Calculated properties

Crystal	System	Method	Remark	Segregation energy at the most favourable site relative to the corresponding bulk CoSi2 site, negative if bound [eV]
interstitial C at the Σ9 (221)[1-10] symmetric tilt grain boundary in fluorite CoSi2	0.79 solute atoms per nm²	RPBE	not checked against measurements	-0.83